Computed values

With r2SCAN+rVV10, we obtain for GaN (wurtzite), Mg content 16.7% and Ti content 16.7% of cation sites (uniform switching path through layered-hexagonal, (0001) film, ε_biax = +2%, one quasirandom Ga32Mg8Ti8N48 cell) a volume per cation site (TS) of 21.87 Å3, a c/a at the transition state of 1.414 and a calculated energy band gap (at the transition state) of 1.22 eV.

Calculations on a surface Ga atom (bonded to 3 O, and to Cl of the adsorbate; 0.1 Å below the adsorbate-free surface's top heavy atom; one of 2 alike) beside reacted MoO2Cl2 (split into ClMoO2 (on Ga and O) and Cl (on Ga)) on clean β-Ga2O3(010) surface (surface coverage 0.73 nm⁻²) with PBEsol ΔSCF on r2SCAN+rVV10 geometries (remark: its lab check passed, but had no case like this; the surface is metastable, as it has a lower form; other products may be lower) yield a Ga 2p3/2 binding energy shift relative to the substrate peak of 0.64 eV.

With PBEsol, we obtain for the band of the rock of AsH2 bonded to Si (one mode per cell) at the reacting site after the step AsH3(g) → AsH2* + H* (at the two atoms of one dimer (bare Si and bare Sn)) on bare silicon (001) surface with a 2×1 reconstruction (supercell cross-section 2.4 nm²) (remark: not checked against measurements; the product may have lower forms) an infrared intensity I_⊥ (per cell, field perpendicular to the surface plane) of 4.1 km/mol.

With r2SCAN+rVV10, we obtain for a bilayer of GaSe-type Ga2SeTe (Se-Ga-Ga-Te from the bottom) in AbbA BccB stacking (stacking sequence read from the bottom up, capital letters denote anions) (remark: not checked against measurements) a calculated energy band gap of 1.37 eV.

With CCSD(T)//ωB97X-D3(BJ), we obtain for the gas-phase dissociative ionization e⁻ + SnCl3(OMe) → SnCl2(OMe) + Cl⁺ + 2 e⁻ (remark: not checked against measurements) a thermodynamic threshold energy at 0 K of 16.54 eV.

With r2SCAN, we obtain for an O atom (bonded to 1 In, 1 Ga and 2 Zn; 2.98 Å from the defect) at an O vacancy with one H 3.6 Å away (charge -1; as H on metal; the missing O was bonded to 3 In; the metals nearest to the vacant site are Ga at 1.7 Å, In at 1.7 Å, In at 2.3 Å, In at 3.1 Å and In at 3.1 Å) in amorphous oxide with a metal composition of In:Ga:Zn = 3:1:1 (remark: not checked against measurements; a learned potential made the glass; it may ionize in a larger cell; metals trap two of the electrons, and in HSE06 such forms are almost never as stable as charge +1; without the cell's charged background, about 0.2 eV higher per unit of positive charge; with the core hole its sign may differ) an initial-state contribution to the O 1s binding energy shift from the average over O atoms in the defect-free film of 0.26 eV and an initial-state O 1s core-level shift (CLS) from the same atom's binding energy in the pristine structure of 0.20 eV.

With transition-state theory on r2SCAN+rVV10, we obtain for a single Mg adatom at an A step (with a square microfacet) of Ag(111) (remark: this method missed its lab check on barriers; the prefactor is assumed, and may be tenfold off) an exchange rate per path for step descent at 25 °C of 3.2e+07 s⁻¹, an exchange rate per path for step descent at 100 °C of 3e+08 s⁻¹, an exchange rate per path for step descent at 250 °C of 3.8e+09 s⁻¹ and an exchange rate per path for step descent at 400 °C of 1.5e+10 s⁻¹.

Calculations on Si2H6 on bare wurtzite-structured ZnO(10-10) (coverage 0.75 per nm², reacted: split into Si2H4 (on O and Zn) and 2 × H (on Zn), 2 Si-H bonds opened) with RPBE-D3//r2SCAN+rVV10 (remark: not checked against measurements; other products may be lower) yield a reaction energy for chemisorption from the gas, with reaction at the surface (negative = exothermic) of -2.42 eV.

Calculations on an O atom (bonded to 2 In and 1 Zn at 1.93 to 2.12 Å) in amorphous In-Ga-Zn oxide (In:Ga:Zn = 4:1:1) (defect-free, quenched sample 7) with r2SCAN (remark: such values missed their lab check; a learned potential made the glass) yield a ¹⁷O quadrupolar coupling constant C_Q of 3.69 MHz and an asymmetry parameter η of the electric field gradient tensor of 0.21.

Calculations on fcc Ir asymmetric Σ75 grain boundary (3 -4 0)/(2 -11 10) (52.2°) with interstitial O (position 94 in the MLIP stability order of 132 sites (most stable = 1), coverage of 0.9 solute atoms per nm²) with r2SCAN (remark: not checked against measurements; the solute changed the boundary's structure) yield a segregation energy relative to the most stable bulk Ir site (negative = bound) of -0.85 eV.

With HSE06, we obtain for the oxygen vacancy with an added hydrogen atom near the interface of amorphous Al2O3 deposited on β-Ga2O3(-201) (3.1 Å into the a-Al2O3 from interface 1) (remark: one site in one model; the passivant doesn't stay bonded at the defect; includes a wider rearrangement of the stack; its depth differs with its charge; this method missed its lab check) an E(+3/+1) − E_V(β-Ga2O3) of 3.31 eV.

Calculations on the gas-phase dissociation VCl3(NHtBu)⁺ → VCl2(NHtBu)⁺ + Cl with ωB97M-V//ωB97X-D3(BJ) (remark: not checked against measurements; the double hybrid and the other functionals disagree; the ion is at best metastable) yield an energy of dissociation at 0 K of 2.67 eV.